Computed values

[DD-RSH-CAM] alpha-AlF3 (R-3c), Mo on Al's site: nearest-neighbor Mo-F distance (charge state -2) = 1.99 Å, off-center distance of the Mo dopant, charge state -2 = 0.78 Å